When orthorhombic Ta3Ru (Cmcm) is calculated with r²SCAN, the interband ε2 (0.5 eV) is 75, the interband ε2 (0.75 eV) is 58, the interband ε2 (1 eV) is 52, the interband ε2 (1.25 eV) is 49, the interband ε2 (1.5 eV) is 44 and the interband ε2 (2 eV) is 33.
When orthorhombic Zr5Ga (Cmmm) is calculated with r²SCAN, the interband ε2 (3 eV) is 17 and the interband ε2 (5 eV) is 8.1.
When hexagonal TiRh3Ge2 (P63/mmc) is calculated with r²SCAN, the interband ε2 (3 eV) is 22 and the interband ε2 (5 eV) is 8.3.
We ran r²SCAN on tetragonal Ta8Ir (I4/mmm) and found that its interband ε2 (0.5 eV) is 134, its interband ε2 (0.75 eV) is 48, its interband ε2 (1 eV) is 34, its interband ε2 (1.25 eV) is 31, its interband ε2 (1.5 eV) is 29 and its interband ε2 (2 eV) is 23.